First-principles data

Compound, Symmetry, Case, Theory, Remark, Result
Ba₃In₂O₆, I4/mmm, -, r2SCAN, -, lowest Γ-point phonon frequency excluding acoustic modes (imaginary reported as negative) 59.88 cm^-1; average lattice thermal conductivity at room temperature 2.448 W m⁻¹ K⁻¹; 300 K lattice thermal conductivity (LTC) transverse to the c axis 2.668 W m⁻¹ K⁻¹; κ_ph ∥ c at room temperature 2.008 W m⁻¹ K⁻¹; lattice thermal conductivity (κ_xx + κ_yy + κ_zz)/3 at room temperature with one isotope per element 2.450 W m⁻¹ K⁻¹
yuanjiangite (AuSn), -, uniaxial [0001] strain of -0.5%, HSE06, -, lowest Γ-point phonon frequency excluding acoustic modes (imaginary reported as negative) 51.81 cm^-1
SrCuAgSiSSe₃, P1, in the SrCuAgGeSSe₃ lattice, PBEsol, -, lowest Γ-point phonon frequency excluding acoustic modes (imaginary reported as negative) 24.28 cm^-1
BaPt₄Cd, F4̄3m, -, PBEsol, -, lowest Γ-point phonon frequency excluding acoustic modes (imaginary reported as negative) 62.55 cm^-1
MgTaRh2, Fm-3m, -, PBEsol, -, lowest Γ-point phonon frequency excluding acoustic modes (imaginary reported as negative) 156.5 cm^-1
Al₃Ga₂As₅, R3m, -, MACE-MPA-0 (machine-learned potential), -, lowest Γ-point phonon frequency excluding acoustic modes (imaginary reported as negative) 43.35 cm^-1
RbF₂, I4/mmm, in the CsF₂ lattice, HSE06, -, lowest Γ-point phonon frequency excluding acoustic modes (imaginary reported as negative) 49.12 cm^-1
IrPt₂Ni, Pmmm, -, PET-OMat-S (machine-learned potential), -, lowest Γ-point phonon frequency excluding acoustic modes (imaginary reported as negative) 89.46 cm^-1
ZrSi2-type hafnium disilicide, -, -, HSEsol, -, lowest Γ-point phonon frequency excluding acoustic modes (imaginary reported as negative) 116.4 cm^-1
L12 FePd3, Pm-3m, -, SevenNet-l3i5 (machine-learned potential), -, lowest Γ-point phonon frequency excluding acoustic modes (imaginary reported as negative) 116.8 cm^-1
Pb₂In₂O₅, P4/mmm, in the Ba₂In₂O₅ lattice, MACE-MPA-0 (machine-learned potential), -, lowest Γ-point phonon frequency excluding acoustic modes (imaginary reported as negative) -171.2 cm^-1
InAlS3, R3c, -1.5% uniaxial strain along [0001], r2SCAN, -, lowest Γ-point phonon frequency excluding acoustic modes (imaginary reported as negative) 89.48 cm^-1; average lattice thermal conductivity at room temperature 3.857 W m⁻¹ K⁻¹; 300 K lattice thermal conductivity (LTC) transverse to the c axis 3.520 W m⁻¹ K⁻¹; κ_ph ∥ c at room temperature 4.532 W m⁻¹ K⁻¹; lattice thermal conductivity (κ_xx + κ_yy + κ_zz)/3 at room temperature with one isotope per element 3.864 W m⁻¹ K⁻¹
NaNbSe₃, R3̄, -, SevenNet-0+D3(BJ) (machine-learned potential), -, lowest Γ-point phonon frequency excluding acoustic modes (imaginary reported as negative) 39.46 cm^-1
NaLi₂BrI₂, I4/mmm, -, PBEsol, -, lowest Γ-point phonon frequency excluding acoustic modes (imaginary reported as negative) 45.06 cm^-1; average ε_∞ 3.819; long-wavelength refractive index n_∞ averaged over polarisation directions 1.954; Δn (n_e − n_o) -0.021
SrPdAl₃, I4mm, -, PBEsol, -, lowest Γ-point phonon frequency excluding acoustic modes (imaginary reported as negative) 102.9 cm^-1
gamma′-tetracobalt nitride, -, "biaxial ε_∥ = +2.4%, (001) plane", r2SCAN, -, lowest Γ-point phonon frequency excluding acoustic modes (imaginary reported as negative) 105.7 cm^-1
Rb₂LaBiS₄, P2/m, -, r2SCAN+D4, -, lowest Γ-point phonon frequency excluding acoustic modes (imaginary reported as negative) 12.84 cm^-1; average ε_∞ 5.401; long-wavelength refractive index n_∞ averaged over polarisation directions 2.324
LaScGe2O7, C2, -, PBEsol, -, lowest Γ-point phonon frequency excluding acoustic modes (imaginary reported as negative) 80.80 cm^-1; average ε_∞ 3.887; long-wavelength refractive index n_∞ averaged over polarisation directions 1.972
Cu7Si, Fm-3m, "+1% uniaxial strain along [110], other dimensions held", PBEsol, -, lowest Γ-point phonon frequency excluding acoustic modes (imaginary reported as negative) 83.05 cm^-1
HfSn₃Zr₄C₂, Fmmm, -, MACE-MPA-0 (machine-learned potential), -, lowest Γ-point phonon frequency excluding acoustic modes (imaginary reported as negative) -153.1 cm^-1
AlLaSn, I4/mmm, -, PBEsol, -, lowest Γ-point phonon frequency excluding acoustic modes (imaginary reported as negative) 69.24 cm^-1; phonon-induced electrical resistivity parallel to the basal plane at room temperature 40.81 μΩ·cm; c-axis electron-phonon resistivity at room temperature 66.47 μΩ·cm; electron-phonon coupling constant λ 0.497; electron MFP at room temperature 4.975 nm
In3Ga2P4As, Imm2, -1% biaxial strain in the (001) plane, HSE06, -, lowest Γ-point phonon frequency excluding acoustic modes (imaginary reported as negative) 53.75 cm^-1
Sr₂CdO₂Br₂, C2/m, -, WC, -, lowest Γ-point phonon frequency excluding acoustic modes (imaginary reported as negative) 64.43 cm^-1
Cd₃Al₃Sb₃SO₂, Cm, -, r2SCAN, -, lowest Γ-point phonon frequency excluding acoustic modes (imaginary reported as negative) 49.00 cm^-1
In₂GaAl₂N₅, R3m, -, SevenNet-0 (machine-learned potential), -, lowest Γ-point phonon frequency excluding acoustic modes (imaginary reported as negative) 65.40 cm^-1
B19 MoPt, -, -, PBEsol, -, lowest Γ-point phonon frequency excluding acoustic modes (imaginary reported as negative) 97.37 cm^-1
AuAg, P6̄m2, -, rev-vdW-DF2, -, lowest Γ-point phonon frequency excluding acoustic modes (imaginary reported as negative) 117.0 cm^-1
majindeite (Mg₂Mo₃O₈), -, -, r2SCAN, "doubtful: the cells may differ in a second way, such as a distortion that only some of them made, so their differences needn't come from the stated change", lowest Γ-point phonon frequency excluding acoustic modes (imaginary reported as negative) 64.45 cm^-1
Nb₃Te₄, P6₃/m, -, PET-MAD-S 1.6 (machine-learned potential), -, lowest Γ-point phonon frequency excluding acoustic modes (imaginary reported as negative) 49.10 cm^-1
MoW₃, Immm, "biaxial ε_∥ = +1%, (010) plane", HSE06, -, lowest Γ-point phonon frequency excluding acoustic modes (imaginary reported as negative) 123.0 cm^-1
Nb₅Zn, P6̄2m, -, PET-OMAD-S (machine-learned potential), -, lowest Γ-point phonon frequency excluding acoustic modes (imaginary reported as negative) -75.72 cm^-1
SrCuSn, P4/nmm, -, HSE06, -, lowest Γ-point phonon frequency excluding acoustic modes (imaginary reported as negative) 48.90 cm^-1